Calculated properties

formula & space group & system & functional & remark & substitution energy [eV] \\
\hline
tetragonal Mn3CuAl4 & P4/mmm & Zn_Mn center (site 2 of 2), on 1 of 12 sublattice sites & PBEsol & - & 0.57 \\
rhombohedral Bi4As3 & R-3m & Mg_Bi center (3-fold site), on 1 of 16 sublattice sites & HSE06 & doubtful & -0.86 \\
tetragonal MnFe2Al & I4/mmm & Bi_Mn center, on 1 of 8 sublattice sites & r²SCAN & doubtful: it includes the strain energy of another functional's geometry & 2.85 \\
monoclinic GeSi5C5Sn & Pm & Sb_Sn center, on 1 of 4 sublattice sites & r²SCAN & - & 1.27 \\
hexagonal ScIr6Si4 & P-6m2 & As_Si center (6-fold site), on 1 of 12 sublattice sites & vdW-DF-C09 & doubtful: it includes the strain energy of another functional's geometry & 1.48 \\
cubic Si8C7Ge & F-43m & B_C center (site 2 of 2), on 1 of 28 sublattice sites & MACE-MPA-0 (machine-learned potential) & - & 0.42 \\
tetragonal ZrPd2Si2 & I4/mmm & Ge_Si center, on 1 of 10 sublattice sites & LDA & doubtful: it includes the strain energy of another functional's geometry & 0.64 \\
triclinic Zr4N3 & P-1 & P_N center (site 1 of 2), on 1 of 12 sublattice sites & HSE06 & - & 2.34 \\
D019 Mn3Ga & - & Hf_Mn center, on 1 of 18 sublattice sites & r²SCAN & not the ground state & 1.25 \\
La2Au & Pnma & Ni substituting for Au, 1 in 8 & r²SCAN & - & 1.31 \\
BaSbGaS4 & P21/m & Ge substituting for Ga, 1 in 4 & PET-OMat-S (machine-learned potential) & - & 1.40 \\
calcium titanate-type magnesium aluminium oxide & - & As_Al center, on 1 of 20 sublattice sites & HSE06 & - & 7.37 \\